DFT results

Crystal  Space group  Case  Functional  Remark  Result
hexagonal TaPbS₂ (tantalum lead sulfide)  #194  -  WC  doubtful  density of states within about 0.4 eV of the Fermi level 0.332 states/eV per atom
(0 0 1)-oriented B1 scandium(III) nitride surface  -  film thickness 13.6 Å  hybrid DFT (HSE06)  -  electron affinity 3.08 eV
trigonal Si₂CGe  #156  Ge_{Si}× (site 1 of 6), 36 atoms per supercell  DFT-LDA  -  density of states within about 0.4 eV of the Fermi level 0.221 states/eV per atom
tetragonal K₂PtH₄ (potassium platinum hydride)  #139  (1 0 0) surface plane, film thickness 14.2 Å  DFT (PBEsol)  -  theoretical band gap 2.44 eV
monoclinic Al₄HfZrC₅ (aluminum hafnium zirconium carbide)  #8  Ge_{Al} (site 2 of 4), site fraction 1/12  PET-OMat-S (machine-learned potential)  -  substitution energy 0.69 eV
(0 1 0)-oriented monoclinic GeSi₂N₄ surface  #11  film thickness 7.4 Å  DFT (PBE)  -  electron affinity 4.72 eV
orthorhombic PtPd₃Si₄ (platinum palladium silicide)  #36  -  PET-OMat-S (machine-learned potential)  -  shear modulus (Hill average) 57.57 GPa; Young's modulus (Hill average) 153.3 GPa; Poisson's ratio (Hill average) 0.331; longitudinal speed of sound in a polycrystal 5.153 km/s; transverse speed of sound in a polycrystal 2.589 km/s; elastic Debye temperature 349.4 K
layered hexagonal AlN  P63/mmc  (11-20) surface, 9.9 Å film  PET-MAD-S 1.6 (machine-learned potential)  -  surface energy 2.27 J/m2
VIr3  I4/mmm  (100) surface, 3.8 Å film  DFT (r2SCAN)  doubtful: it includes the strain energy of another functional's geometry  surface energy 3.19 J/m2
WAsBr  P63mc  -  r2SCAN+rVV10  -  mean electron mass 0.50 m_e
NbSnS₄ (niobium tin sulfide)  -  2D sheet  WC  doubtful  density of states within about 0.4 eV of the Fermi level 0.347 states/eV per atom
(1 0 0)-oriented orthorhombic yttrium orthochromite surface  #62  film thickness 11.2 Å  DFT-LDA  not the ground state  electron affinity 4.04 eV
hexagonal Pd₆SiGe₂  #174  -  DFT (PBE)  -  density of states within about 0.4 eV of the Fermi level 0.227 states/eV per atom
orthorhombic tin(IV) oxide  #65  v_{Sn}× (site 2 of 2), (110) biaxial strain ε = -2.4%, 24-atom cell, O-rich limit  MACE-MPA-0+D3(BJ) (machine-learned potential)  -  defect formation energy 6.49 eV
rhombohedral ordered Sn₀.₂₅Si₀.₂₅Ge₀.₅  #160  -  DFT (PBE)  -  lattice constant a 4.177 Å; lattice constant c 20.52 Å; density 4.693 g/cm³; mean distance to the nearest neighbour 2.494 Å; shortest distance between two atoms other than H 2.422 Å
rhombohedral MgNiO₂ (magnesium nickel oxide)  #166  (101̄0) surface plane, film thickness 3.5 Å  PBEsol+U  -  electron affinity 3.24 eV